Calculated properties

NbWAlC [P-6m2], neutral missing Al atom (next to 6 Al and 6 Nb), 32 atoms per supercell, pure elements as reference / LDA (remark: doubtful: it includes the strain energy of another functional's geometry) / E<sub>form</sub>: 3.20 eV